Simulation summary

Co₂PtNi₂, thin (001)-oriented layer, film thickness ca. 8 Å, Miller indices {110} referred to the underlying tetragonal lattice; r2SCAN meta-GGA; DOS near EF (about ±0.2 eV) 0.930 states/eV per atom; spin polarization around the Fermi energy -69.57 %; highest spin moment of any atom 2.135 Bohr magnetons
TiCoSi₄ (space group R3̄m); r2SCAN meta-GGA; DOS near EF (about ±0.2 eV) 0.288 states/eV per atom
HfZr₂Se₃Te₃ (space group Cm), ultrathin sheet, 1 layer thick; optB86b-vdW; DOS near EF (about ±0.2 eV) 0.221 states/eV per atom
La₃ZnIn₂ (space group P3̄m1), (101̄0) face, t_film = 14.1 Å; r2SCAN meta-GGA; DOS near EF (about ±0.2 eV) 0.859 states/eV per atom
Mg₃Si₂, thin (100)-oriented layer, t ≈ 8 Å, outermost Mg atoms replaced with Li; r2SCAN meta-GGA; DOS near EF (about ±0.2 eV) 0.302 states/eV per atom
TiW₂NbO₈ (space group Cmm2), (010) face, t_film = 6.9 Å; r2SCAN meta-GGA; DOS near EF (about ±0.2 eV) 0.451 states/eV per atom
Ag2CuSnTe4 (space group I-42m); DFT (PBEsol); DOS near EF (about ±0.2 eV) 0.450 states/eV per atom; G_Hill 12.54 GPa; E_Hill 34.78 GPa; elastic stiffness coefficient c11 59.82 GPa; elastic stiffness coefficient c12 44.80 GPa; elastic stiffness coefficient c13 46.99 GPa
Hf₂InB₂ (space group Cmmm); MS0; DOS near EF (about ±0.2 eV) 0.289 states/eV per atom
MoAs₂ (space group C2/m), (010) face, t_film = 9.8 Å; HSE06 hybrid DFT; DOS near EF (about ±0.2 eV) 0.357 states/eV per atom
PdAgSn₂ (space group P3̄m1), (112̄0) face, t_film = 10.4 Å; mBEEF; DOS near EF (about ±0.2 eV) 0.426 states/eV per atom
InSbTe4 (space group C2/m); DFT (PBEsol); DOS near EF (about ±0.2 eV) 0.580 states/eV per atom; G_Hill 9.55 GPa; E_Hill 27.06 GPa; Poisson's ratio (Voigt–Reuss–Hill average) 0.417; polycrystalline longitudinal elastic wave velocity vl 3.122 km s⁻¹; polycrystalline shear wave velocity 1.178 km s⁻¹
TaCo₆Si₆ (space group P6/mmm), (101̄1) face, t_film = 10.9 Å; DFT (PBEsol); DOS near EF (about ±0.2 eV) 0.640 states/eV per atom
YPt₂Ga, thin (101̄0)-oriented layer, ≈11-Å-thick layer, indices in the ordered crystal's lattice basis; rev-vdW-DF2; DOS near EF (about ±0.2 eV) 0.484 states/eV per atom
Hf₃Ir₃GaGe₂ (space group P6̄2m); r2SCAN+D3(BJ)-ATM; DOS near EF (about ±0.2 eV) 0.344 states/eV per atom
Y₃ScIr₄ (space group P4/mmm), (110) face, t_film = 11.6 Å; DFT-LDA (remark: doubtful); DOS near EF (about ±0.2 eV) 0.839 states/eV per atom
TiTaWAl (space group P4mm), (110) surface, 4.6 Å film; DFT (PBEsol); DOS near EF (about ±0.2 eV) 1.213 states/eV per atom
MgRuAs (space group P6̄2m), (101̄0) face, t_film = 5.8 Å; HSE06 hybrid DFT; DOS near EF (about ±0.2 eV) 0.385 states/eV per atom
Sr₂NiO₃Cl (space group P4/nmm), (100) face, t_film = 3.8 Å; DFT (PBEsol); DOS near EF (about ±0.2 eV) 0.355 states/eV per atom; spin polarization around the Fermi energy 5.78 %; highest spin moment of any atom 0.731 Bohr magnetons
PtPd₂Ge₄ (space group R3̄m), (112̄0) face, t_film = 5.9 Å; DFT (PBEsol); DOS near EF (about ±0.2 eV) 0.411 states/eV per atom
InGaBSb₃ (space group Imm2), (100) face, t_film = 8.3 Å; r2SCAN meta-GGA; DOS near EF (about ±0.2 eV) 0.130 states/eV per atom
Pt2Pd2Ni5 (space group C2/m), (100) surface, 10.4 Å film; DFT-LDA; DOS near EF (about ±0.2 eV) 1.849 states/eV per atom; spin polarization around the Fermi energy -59.91 %; highest spin moment of any atom 0.780 Bohr magnetons
TiRh₃ (space group Pm3̄m), (111) face, t_film = 13.2 Å; MS-PBEl; DOS near EF (about ±0.2 eV) 0.919 states/eV per atom
Ta₈Nb₅ (space group P1̄), (100) face, t_film = 15.7 Å; DFT (PBEsol); DOS near EF (about ±0.2 eV) 1.285 states/eV per atom
Ta₂NbP, thin (010)-oriented layer, around 14 Å in thickness, indices relative to the ordered structure's axes, outermost Nb exchanged for Mo; GAM; DOS near EF (about ±0.2 eV) 0.649 states/eV per atom
Zr₃O (space group P6₃22), (112̄0) face, t_film = 11.2 Å; HSE06 hybrid DFT; DOS near EF (about ±0.2 eV) 0.555 states/eV per atom
La₂SbSe (space group R3̄m), (112̄0) face, t_film = 8.9 Å; vdW-DF-cx; DOS near EF (about ±0.2 eV) 0.522 states/eV per atom
Sc₂Zr₂N₃ (space group C2/m); HSE06 hybrid DFT; DOS near EF (about ±0.2 eV) 0.262 states/eV per atom
SrIr₂As₂ (space group I4/mmm), (100) face, t_film = 8.1 Å; TM; DOS near EF (about ±0.2 eV) 0.323 states/eV per atom
TiIrPdCu (space group F4̄3m), (110) face, t_film = 10.7 Å; TASK; DOS near EF (about ±0.2 eV) 0.388 states/eV per atom
Li₂PtAl (space group F4̄3m), (110) face, t_film = 12.7 Å; HSE06 hybrid DFT; DOS near EF (about ±0.2 eV) 0.327 states/eV per atom
InGa₄As₂Sb₃ (space group R3m); rMS-RPBEl; DOS near EF (about ±0.2 eV) 0.027 states/eV per atom
Tl₂RuCl₂Br₄ (space group C2/m); BLYP+SOC; DOS near EF (about ±0.2 eV) 0.546 states/eV per atom; highest spin moment of any atom 1.338 Bohr magnetons; magnitude of the largest atomic orbital magnetic moment 0.179 Bohr magnetons